{"formula": "the gas-phase reaction Hf(CH3O)(MeCp)2(CH3) + cyclo[NHSiH2NHSiH2] → Hf(NHSiH2NHSiH2OCH3)(MeCp)2(CH3)", "case": "second reactant: a molecular model of a silazane ring of two Si; surface modeled: silicon nitride", "xc": "ωB97X-D3(BJ)", "remark": "a structure keeps a stray imaginary mode", "reaction entropy ΔSr (298 K, 1 bar) [J/(mol K)]": -196.4, "ΔZPE of reaction [kJ/mol]": 10.6}
{"formula": "aqueous cleavage of the Si-H bond of Si(OSiH3)3-H (a cluster model of silicon's native oxide) by F⁻ with NH4⁺", "case": "3 extra explicit H2O, [preassociated etchant] = 1 M, associative mechanism", "xc": "ωB97M-V/SMD//B3LYP-D4", "remark": "this method missed its lab check; B3LYP-D4 and ωB97M-V disagree, so the saddle may be misplaced", "gas-phase electronic component of the free-energy barrier at 25 °C [kJ/mol]": 7.4, "continuum solvation contribution to ΔG‡ at 25 °C [kJ/mol]": 12.6, "zero-point energy contribution to the Gibbs free energy of activation at 25 °C [kJ/mol]": -6.1, "thermal contribution to the activation enthalpy (excluding zero-point energy) at 25 °C [kJ/mol]": -3.2, "entropy correction (-TΔS) to the Gibbs activation energy at 25 °C [kJ/mol]": 66.9}
{"formula": "amorphous Al2O3 with 7.2 OH per 100 Å² of surface", "case": "reaction RuCp2 → Ru(C5H5)* + C5H5* (RuCp2 = bis(cyclopentadienyl)ruthenium), cell footprint 1.11 nm²", "xc": "HSE06-D3(BJ)//r2SCAN+rVV10", "remark": "not checked against measurements; one patch of a glass that a learned potential made; the slab has a lower form", "ΔE, separated reactants → adsorbed products, annealed surface [eV]": 1.96}
{"formula": "wurtzite AlN with Zn on 25% of the cation sites and Sn on 25% of the cation sites", "case": "stress-free, one quasi-random Al24Zn12Sn12N48 cell", "xc": "LDA", "κ⊥ (static, perpendicular to c, fixed strain)": 10.77, "static dielectric constant along c at fixed strain": 12.31}
{"formula": "gaseous Si(OtBu)2", "case": "name: bis(tert-butoxo)silicon", "xc": "binary-encounter-Bethe (BEB) theory on Hartree-Fock orbitals with an ωB97M-V threshold", "remark": "not checked against measurements", "total cross section for ionization by electron impact at 10 eV [Å²]": 0.340, "total cross section for ionization by electron impact at 12 eV [Å²]": 0.803, "total cross section for ionization by electron impact at 15 eV [Å²]": 2.52, "total cross section for ionization by electron impact at 20 eV [Å²]": 8.00, "total cross section for ionization by electron impact at 30 eV [Å²]": 16.6, "total cross section for ionization by electron impact at 50 eV [Å²]": 24.2}
{"formula": "bare Ru(0001) against SiOCH (modelled by methylated amorphous SiO2 with 2.8 Si-CH3 and 1.4 OH per nm²)", "case": "initial uptake of (1-ethyl-1,4-cyclohexadiene)(ethylbenzene)ruthenium after the inhibitor butylphosphonic acid (100 Pa; a layer with a one-molecule gap in each cell wherever it stays, which leaves SiOCH with none), precursor gas at 10 Pa", "xc": "transition-state theory on rev-vdW-DF2//r2SCAN+rVV10 (no better than guessing on published processes)", "remark": "this method missed its lab check on sticking probabilities; first steps on ideal surfaces, not a film's selectivity; one patch of a glass that a learned potential made; the limits are for a further step that takes 1 s or no time; the slab may have a lower form; this approach missed its lab check on selectivity; uptake on Ru(0001) may be too low; uptake on SiOCH may be too low", "lower bound on log10 of the ratio of uptake rates, Ru(0001) to SiOCH, at 150 °C": -41.7, "lower bound on log10 of the ratio of uptake rates, Ru(0001) to SiOCH, at 250 °C": -33.3, "upper bound for the uptake rate on Ru(0001) relative to that on SiOCH, as log10, at 150 °C": -39.2, "upper bound for the uptake rate on Ru(0001) relative to that on SiOCH, as log10, at 250 °C": -28.7}
{"formula": "amorphous In-Ga-Zn-O (In:Ga:Zn = 1:1:4)", "case": "O atom (bonded to 1 In, 1 Ga and 1 Zn; to 1 In, 1 Ga and 2 Zn without the defect; 2.32 Å from the defect) at an O vacancy (charge +2; the missing O was bonded to 2 Ga and 1 Zn; nearest metals Zn at 2.6 Å, Ga at 3.0 Å, Zn at 3.1 Å, Ga at 3.1 Å and In at 3.1 Å)", "xc": "r2SCAN", "remark": "such values missed their lab check; a learned potential made the glass; includes a lasting rearrangement of the glass", "¹⁷O quadrupolar coupling constant C_Q [MHz]": 4.51, "quadrupolar asymmetry": 0.45}
{"formula": "wurtzite AlN with Y on 16.7% of the cation sites", "case": "(0001) film at +1% biaxial strain, one quasi-random Al40Y8N48 cell, lowest unconstrained path found for polarization reversal in 48 formula units", "xc": "r2SCAN", "remark": "not checked against measurements", "barrier height for polarization switching [meV per formula unit]": 58.7}
{"formula": "sinoite (Si2N2O)", "case": "pair made of a boron substitutional on silicon and a hydrogen interstitial defect, C1 geometry, q = 0", "xc": "PBEsol at r2SCAN's lattice", "d(H–O) at the defect [Å]": 0.974, "H···A distance (A = nearest acceptor faced by the defect H, here N) [Å]": 2.435, "⟨d(B–N)⟩ over 3 N neighbors of the defect B [Å]": 1.487}
{"formula": "transition state in the aqueous cleavage of the Ge-Si bond of Ge(OSiH3)3-SiH3 (a cluster model of SiGe under its native oxide) by HF", "case": "3 further explicit waters, etchant at 1 mol/L, direct path with no adduct; at this point: Ge-F forms, Ge-Si breaks and 4 H transfers", "xc": "ωB97M-V/SMD//B3LYP-D4", "Ge–Si(leaving group) Wiberg bond index": 0.43, "IAO charge on the central Ge atom [e]": 1.53, "partial charge on the leaving silicon from intrinsic atomic orbital analysis [e]": 0.54, "Wiberg bond index of the forming Ge–F bond": 0.43}
{"formula": "o-HfO2", "sg": "Pca21", "case": "pair made of a carbon substitutional on oxygen and a fluorine substitutional on oxygen, most stable geometry for each charge state", "xc": "HSE06", "remark": "not checked against measurements", "relaxation volume of the defect with charge -1, electron chemical potential at the VBM [Å^3]": 7.3, "V_rel (q = -1, EF = CBM) [Å^3]": 5.9, "rate of change of the formation energy with equibiaxial tensile strain in (001), charge -1, Fermi level at the top of the valence band [meV/%]": -108, "rate of change of formation energy with axial tensile strain, stress applied along [100] only, charge -1, electron chemical potential at the valence band maximum [meV/%]": -1}
{"formula": "reaction Co(CO)* → Co* + CO* on Co/Si-terminated CoSi(100) precovered with 9.4 SiCl per nm²", "case": "1.17 nm² of surface per periodic cell", "xc": "r2SCAN+rVV10//rev-vdW-DF2", "remark": "this method puts whole depositions too far uphill; the layer rearranges into a higher form than its reference, and a lower one may exist; the slab's lower magnetic state isn't used", "reaction energy relative to isolated adsorbed species, without coadsorbate interactions [eV]": 0.05}